Calculated properties

Crystal & Space group & Case & Theory & Remark & Isotropic hyperfine interaction with the ²⁹Si nucleus [MHz] & b(²⁹Si) (A∥ = a + 2b) [MHz] \\
\hline
diamond cubic Si & Fd3̄m, no. 227 & Feᵢ-B_Si associate, charge 0, spin 3/2, about C3v symmetry, nucleus: Si with 1 B at 2.07 Å and 3 Si at 2.39 Å, 4.33 Å from the atom with the most spin & HSE06 & the isotropic part lacks core polarization & -15.3 & -0.89 \\
sinoite (Si₂N₂O) & - & point defect Fe_Si, charge 0, spin 2, about C1 symmetry, nucleus: Si with 1 O at 1.62 Å and 3 N at 1.71 to 1.73 Å, 2.98 Å from the atom with the most spin & PBEsol on HSE06 geometries & the isotropic part lacks core polarization & -5.28 & -0.78 \\
4H-SiC & P6₃mc, no. 186 & Fᵢ-F_C associate, 4H polytype, charge +1, spin 1/2, on the quasi-cubic site of C, about C1 symmetry, nucleus: Si with 1 F at 1.76 Å and 3 C at 1.83 to 1.85 Å, 3.64 Å from the atom with the most spin & DD-PBE0 on HSE06 geometries & probably depends on the cell's size; the isotropic part lacks core polarization & -23.7 & -12.6 \\
alpha-quartz SiO₂ & - & Va_O-Zr_Si associate, charge +1, spin 1/2, about C1 symmetry, nucleus: Si with 3 O at 1.58 to 1.59 Å, with the most spin & r2SCAN on HSE06 geometries & this charge is never the stable one; the isotropic part lacks core polarization & -396 & -31.6 \\
β-Si₃N₄ & - & point defect Zn_Si, charge -1, spin 1/2, about Cs symmetry, nucleus: Si with 4 N at 1.65 to 1.77 Å, 3.5 Å from the atom with the most spin, mean of 2 alike & HSE06 & the isotropic part lacks core polarization & 3.73 & -0.39 \\